DFT results

compound & symmetry & system & theory & remark & sole stable charge state [e] \\
\hline
zinc-blende indium monoantimonide & F$\bar{4}$3m & Bi-for-Sb substitution & DD-RSH-CAM & this method missed its lab check & 0.00 \\